First-principles data

α-quartz SiO2(10-10) with 7.6 vicinal silanols per nm², reaction O-H* + Si2Cl6 → O-Si(SiCl3)Cl2* + HCl (first ligand exchange; SiCl3 = trichlorosilyl), 1.31 nm² supercell
functional: HSE06-D3(BJ)//r²SCAN+rVV10
remark: r2SCAN+rVV10 missed its lab check on barriers
activation barrier (from the adsorbed state): 0.69 eV
transition-state energy (relative to the separated reactants): 0.05 eV
reverse barrier (from the adsorbed products): 0.47 eV
overall barrier (largest rise from any state to a later one, desorption included): 0.69 eV

β-Si3N4(0001) with 6.0 NH2 and 6.0 NH per nm², reaction N-SiF3* + NH3 → N-SiF2(NH2)* + HF (co-reactant's ligand exchange; following N-H* + SiF4 → N-SiF3* + HF; the grafted Si is bonded to one NH of the surface), 1.50 nm² cell
functional: HSE06-D3(BJ)//r²SCAN+rVV10
remark: r2SCAN+rVV10 missed its lab check on barriers
activation barrier (from the adsorbed state): 0.85 eV
transition-state energy (relative to the separated reactants): 0.34 eV
reverse barrier (from the adsorbed products): 0.32 eV
overall barrier (largest rise from any state to a later one, desorption included): 1.31 eV

clean Si(111)-2×2 with adatoms, reaction GeH3SiH3(g) → GeH3* + SiH3* (dissociative adsorption; GeH3 goes to the Si adatom and SiH3 to the Si rest atom) at an adatom and the nearest rest atom (bare Si and bare Si), 1.54 nm² cell
functional: HSE06-D3(BJ)//r²SCAN+rVV10
remark: r2SCAN+rVV10 missed its lab check on barriers
activation barrier (from the adsorbed state): 0.45 eV
transition-state energy (relative to the separated reactants): -0.10 eV
reverse barrier: 2.35 eV
overall barrier (largest rise from any state to a later one): 0.45 eV